{"formula": "monoclinic AgSeO2F", "sg": "P21/m", "case": "on the lattice of NaSeO2F", "xc": "DFT-PBEsol", "remark": "doubtful", "hole effective mass mh* harmonically averaged over directions [mₑ]": 4.454}
{"formula": "rhombohedral ordered Ga0.625Al0.375As", "sg": "R3m", "case": "-1% uniaxial strain along [11-20]", "xc": "DFT-r2SCAN", "hole effective mass mh* harmonically averaged over directions [mₑ]": 0.189, "energy relative to the unstrained structure [meV per atom]": 0.925, "σ_uniaxial (tensile > 0) [GPa]": -1.246}
{"formula": "rhombohedral ordered Mg0.25Cd0.75S0.5Se0.5", "sg": "R3m", "xc": "PBEsol+D3(BJ)", "hole effective mass mh* harmonically averaged over directions [mₑ]": 0.307, "G_VRH [GPa]": 14.67, "Young's modulus (Voigt–Reuss–Hill average) [GPa]": 40.68, "elastic stiffness constant C11 [GPa]": 85.02, "elastic stiffness constant C12 [GPa]": 50.15}
{"formula": "tetragonal BaAgPSe4", "sg": "I-4", "xc": "BLYP", "remark": "doubtful", "hole effective mass mh* harmonically averaged over directions [mₑ]": 1.952}
{"formula": "cubic SnS2", "sg": "Fd-3m", "xc": "DFT-PBEsol", "hole effective mass mh* harmonically averaged over directions [mₑ]": 0.799}
{"formula": "monoclinic Mg4HgPbSe4Te2", "sg": "Cm", "case": "+1.5% biaxial strain in the (010) plane", "xc": "SCAN+rVV10", "hole effective mass mh* harmonically averaged over directions [mₑ]": 0.874}
{"formula": "Bi2SbGaS6", "sg": "R3m", "case": "at 6 GPa", "xc": "r2SCAN+D4", "remark": "doubtful: the gap is so narrow that the bands may be inverted", "hole effective mass mh* harmonically averaged over directions [mₑ]": 0.272}
{"formula": "trigonal ordered In0.25Al0.75P0.625As0.375", "sg": "P3m1", "xc": "DFT-PBEsol", "hole effective mass mh* harmonically averaged over directions [mₑ]": 0.293}